TaS2(0001) on top of Cu(111)
functional: r2SCAN+rVV10
work of interfacial separation: 1.65 J m-2
shortest film–substrate distance: 2.21 Å
contact potential: 1.20 eV

NiSi(212)/Si(001) interface with interstitial Cl, 1.69×10¹⁴/cm²
functional: r2SCAN
remark: another sort of site lies lower; the contact is strongly strained; an idealized interface; this method failed its lab check
ΔE (interstitial in Si bulk minus main interface site): 2.16 eV
ΔE (main interface site → interfacial interstitial site): 0.00 eV
substitutional site energy on the Si site at the interface, relative to the main interface site: 0.05 eV
energy change on moving the impurity from the main interface site to the Si site in the bulk of NiSi: 2.11 eV
energy of the interstitial configuration in the interior of the NiSi layer, measured from the primary interface site: 4.19 eV